Calculated properties

Compound & Space group & Case & Theory & Remark & Result \\
\hline
Ge & - & C at a substitutional site (CGe), uncharged & PBEsol (partly with r2SCAN force constants) + T-matrix and Boltzmann transport & the same calculation in r2SCAN missed its lab check; the host's gap nearly or wholly closes in this functional; sensitive to a small gap between the defect's levels & defect concentration for a 10% reduction in lattice thermal conductivity at 300 K 3.9e+19 per cm³; defect concentration for a 50% reduction in lattice thermal conductivity at 300 K 8.4e+20 per cm³ \\
GaAs & - & Mo at the Ga position (MoGa), defect charge +1, spin moment 2 μ$_B$, phonon-electron scattering not included & PBEsol (partly with r2SCAN force constants) + T-matrix and Boltzmann transport & the same calculation in r2SCAN missed its lab check on dopants that give free carriers; the defect's scattering is probably a little low; leaves out scattering by the defect's spin or reorientation; from a small supercell, whose images affect the defect strongly & defect concentration for a 10% reduction in lattice thermal conductivity at 300 K 2.2e+19 per cm³; defect concentration for a 50% reduction in lattice thermal conductivity at 300 K 3.5e+20 per cm³ \\
zincblende BP & F-43m & Ni interstitial defect (Ni$_{i}$), uncharged & r2SCAN + T-matrix and Boltzmann transport & this method missed its lab check & defect concentration for a 10% reduction in lattice thermal conductivity at 300 K 4.3e+18 per cm³; defect concentration for a 50% reduction in lattice thermal conductivity at 300 K 8.3e+19 per cm³ \\
cubic BN & F-43m & S at the N position (SN), defect charge +1, carrier-phonon scattering not included & HSE06 (partly with r2SCAN force constants) + T-matrix and Boltzmann transport & the same calculation in r2SCAN missed its lab check on dopants that give free carriers; the defect's scattering is probably a little low & defect concentration for a 10% reduction in lattice thermal conductivity at 300 K 1.1e+19 per cm³; defect concentration for a 50% reduction in lattice thermal conductivity at 300 K 2.2e+20 per cm³ \\
rhombohedral ZnInGaO$_4$ & R3m & F interstitial defect (F$_{i}$), ordered cell, q = -1, no phonon-electron scattering, isotropic average & PBEsol (partly with r2SCAN force constants) + T-matrix and Boltzmann transport & the same calculation in r2SCAN missed its lab check on dopants that give free carriers; the defect's scattering is probably a little low; the real, disordered material conducts heat much less well & defect concentration for a 10% reduction in lattice thermal conductivity at 300 K 6.1e+19 per cm³ \\
4H-SiC & P63mc & I on C's site, 4H polytype, hexagonal (h) C site, charge +3, no free-carrier scattering, averaged over directions & r2SCAN + T-matrix and Boltzmann transport & this method missed its lab check on dopants that give free carriers; the defect's scattering is probably a little low & defect concentration for a 10% reduction in lattice thermal conductivity at 300 K 1e+18 per cm³; defect concentration for a 50% reduction in lattice thermal conductivity at 300 K 3.3e+19 per cm³ \\
MgO & Fm-3m & Co on Mg's site, charge +1, no free-carrier scattering & r2SCAN + T-matrix and Boltzmann transport & this method missed its lab check on dopants that give free carriers; the defect's scattering is probably a little low & defect concentration for a 10% reduction in lattice thermal conductivity at 300 K 7.6e+19 per cm³ \\
cubic C & Fd-3m & Mo at a substitutional site (MoC), +1 charge state with 1 unpaired e⁻, excluding scattering by free carriers & PBEsol (partly with r2SCAN force constants) + T-matrix and Boltzmann transport & the same calculation in r2SCAN missed its lab check on dopants that give free carriers; leaves out scattering by the defect's spin or reorientation; rough, as its electronic state depends on the k-points; sensitive to a small gap between the defect's levels & defect concentration for a 10% reduction in lattice thermal conductivity at 300 K 5.7e+17 per cm³; defect concentration for a 50% reduction in lattice thermal conductivity at 300 K 1.1e+19 per cm³ \\
α-Al$_2$O$_3$ & - & Ni interstitial defect (Ni$_{i}$), charge state +2, 2 unpaired electrons, free-carrier scattering neglected, directionally averaged & PBEsol (partly with r2SCAN force constants) + T-matrix and Boltzmann transport & the same calculation in r2SCAN missed its lab check on dopants that give free carriers; the defect's scattering is probably a little low; leaves out scattering by the defect's spin or reorientation & defect concentration for a 10% reduction in lattice thermal conductivity at 300 K 3.3e+19 per cm³; defect concentration for a 50% reduction in lattice thermal conductivity at 300 K 5.5e+20 per cm³ \\
wurtzite GaN & P63mc & Mn on Ga's site, neutral, 4 unpaired electrons, averaged over directions & r2SCAN + T-matrix and Boltzmann transport & this method missed its lab check; leaves out scattering by the defect's spin or reorientation & defect concentration for a 10% reduction in lattice thermal conductivity at 300 K 9.4e+18 per cm³; defect concentration for a 50% reduction in lattice thermal conductivity at 300 K 1.1e+20 per cm³ \\
Si & - & Y at a substitutional site (YSi), Y relaxes away from the ideal site, net defect charge +1, phonon scattering by carriers not included & HSE06 (partly with r2SCAN force constants) + T-matrix and Boltzmann transport & the same calculation in r2SCAN missed its lab check on dopants that give free carriers; rough, as its electronic state depends on the k-points & defect concentration for a 10% reduction in lattice thermal conductivity at 300 K 1.8e+18 per cm³; defect concentration for a 50% reduction in lattice thermal conductivity at 300 K 3.4e+19 per cm³ \\
wurtzite AlN & - & Bi incorporated on the Al sublattice, charge state +2, free-carrier scattering neglected, directionally averaged & PBEsol (partly with r2SCAN force constants) + T-matrix and Boltzmann transport & the same calculation in r2SCAN missed its lab check on dopants that give free carriers; the defect's scattering is probably a little low; from a small supercell, whose images affect the defect strongly & defect concentration for a 10% reduction in lattice thermal conductivity at 300 K 1.3e+18 per cm³; defect concentration for a 50% reduction in lattice thermal conductivity at 300 K 3.5e+19 per cm³ \\
monoclinic HfO2 & P21/c & interstitial H, charge -1, no free-carrier scattering, averaged over directions & HSE06 (partly with r2SCAN force constants) + T-matrix and Boltzmann transport & the same calculation in r2SCAN missed its lab check on dopants that give free carriers; the defect's scattering is probably a little low; the host's anharmonic force constants fit less well than usual & defect concentration for a 10% reduction in lattice thermal conductivity at 300 K 6.9e+19 per cm³ \\
c-In$_2$O$_3$ & - & C at the O position (CO), q = +4, C displaced from the lattice site on relaxation, similar to a vacancy–interstitial complex, without phonon–carrier scattering & r2SCAN + T-matrix and Boltzmann transport & this method missed its lab check on dopants that give free carriers; the defect's scattering is probably a little low; the change in the bonds probably reaches beyond the atoms calculated; rough, as an atom is too loosely held to be harmonic & defect concentration for a 10% reduction in lattice thermal conductivity at 300 K 1.3e+19 per cm³; defect concentration for a 50% reduction in lattice thermal conductivity at 300 K 2.3e+20 per cm³ \\
GaP & - & F interstitial defect (F$_{i}$), defect charge -1, carrier-phonon scattering not included & r2SCAN + T-matrix and Boltzmann transport & this method missed its lab check on dopants that give free carriers; the defect's scattering is probably a little low & defect concentration for a 10% reduction in lattice thermal conductivity at 300 K 3.4e+18 per cm³; defect concentration for a 50% reduction in lattice thermal conductivity at 300 K 7.4e+19 per cm³ \\
ZnO & - & P at the Zn position (PZn), q = +3, w/o free-carrier scattering, directional avg. & PBEsol (partly with r2SCAN force constants) + T-matrix and Boltzmann transport & the same calculation in r2SCAN missed its lab check on dopants that give free carriers; the defect's scattering is probably a little low & defect concentration for a 10% reduction in lattice thermal conductivity at 300 K 5.3e+18 per cm³; defect concentration for a 50% reduction in lattice thermal conductivity at 300 K 8.9e+19 per cm³ \\
β-Si$_3$N$_4$ & - & S at the N position (SN), N 2c site on the threefold axis, +1 charge state, free-carrier scattering neglected, directionally averaged & r2SCAN + T-matrix and Boltzmann transport & this method missed its lab check on dopants that give free carriers; the defect's scattering is probably a little low; this method makes the pure crystal's conductivity far too high; a defect's relative effect may be much too large & defect concentration for a 10% reduction in lattice thermal conductivity at 300 K 1e+19 per cm³; defect concentration for a 50% reduction in lattice thermal conductivity at 300 K 1.9e+20 per cm³ \\
GaSb & - & H at the Sb position (HSb), q = -2, H displaced from the lattice site on relaxation, similar to a vacancy–interstitial complex, without phonon–carrier scattering & HSE06 (partly with r2SCAN force constants) + T-matrix and Boltzmann transport & the same calculation in r2SCAN missed its lab check on dopants that give free carriers; the defect's scattering is probably a little low; from a small supercell, whose images affect the defect strongly; rough, as an atom is too loosely held to be harmonic & defect concentration for a 10% reduction in lattice thermal conductivity at 300 K 6.9e+17 per cm³; defect concentration for a 50% reduction in lattice thermal conductivity at 300 K 1.4e+19 per cm³ \\
monoclinic ZrO$_2$ & - & N at the O position (NO), O_3c site, defect charge -1, scattering by carriers omitted, directional average & r2SCAN + T-matrix and Boltzmann transport & this method missed its lab check on dopants that give free carriers; the defect's scattering is probably a little low; the host's anharmonic force constants fit less well than usual & defect concentration for a 10% reduction in lattice thermal conductivity at 300 K 5.9e+20 per cm³ \\
InP & - & Zr at the In position (ZrIn), defect charge +1, carrier-phonon scattering not included & PBEsol (partly with r2SCAN force constants) + T-matrix and Boltzmann transport & the same calculation in r2SCAN missed its lab check on dopants that give free carriers; the defect's scattering is probably a little low & defect concentration for a 10% reduction in lattice thermal conductivity at 300 K 4.5e+18 per cm³; defect concentration for a 50% reduction in lattice thermal conductivity at 300 K 7e+19 per cm³ \\
zinc-blende GeSi & F-43m & W on Ge's site, ordered model, neutral, 2 unpaired electrons & HSE06 (partly with r2SCAN force constants) + T-matrix and Boltzmann transport & the same calculation in r2SCAN missed its lab check; leaves out scattering by the defect's spin or reorientation; from a small supercell, whose images affect the defect strongly; the real, disordered material conducts heat much less well & defect concentration for a 10% reduction in lattice thermal conductivity at 300 K 1.4e+18 per cm³; defect concentration for a 50% reduction in lattice thermal conductivity at 300 K 3e+19 per cm³ \\
beta-Ga2O3 & C2/m & Al on Ga's site, tetrahedral Ga site, neutral, averaged over directions & r2SCAN + T-matrix and Boltzmann transport & this method missed its lab check & defect concentration for a 10% reduction in lattice thermal conductivity at 300 K 2.6e+20 per cm³ \\
rutile SnO$_2$ & - & Mg at the Sn position (MgSn), q = -2, w/o free-carrier scattering, directional avg. & PBEsol (partly with r2SCAN force constants) + T-matrix and Boltzmann transport & the same calculation in r2SCAN missed its lab check on dopants that give free carriers; the defect's scattering is probably a little low & defect concentration for a 10% reduction in lattice thermal conductivity at 300 K 4e+19 per cm³; defect concentration for a 50% reduction in lattice thermal conductivity at 300 K 6.2e+20 per cm³ \\